| Crystal | Case | Theory | Remark | Result |
|---|---|---|---|---|
| gaseous GaH(OH)2 | name: hydridodihydroxogallium | ωB97X-D3(BJ) | - | zero-point energy 0.934 eV; lowest normal-mode frequency (harmonic) 194 cm^-1; ω_max (harmonic) 3917 cm^-1 |
| gaseous TaF5(C2H4)⁺ | doublet, in loosely held pieces, cation of: (ethylene)pentafluorotantalum | ωB97X-D3(BJ) | DFT may falsely share the charge between the ion's pieces | zero-point energy 1.718 eV |
| gaseous HfH3 | name: hafnium trihydride | ωB97X-D3(BJ) | - | zero-point energy 0.393 eV |
| gaseous BH(PH3)⁻ | doublet, anion of: hydrido(phosphine)boron | ωB97X-D3(BJ) | - | zero-point energy 0.911 eV; lowest normal-mode frequency (harmonic) 228 cm^-1; ω_max (harmonic) 2462 cm^-1 |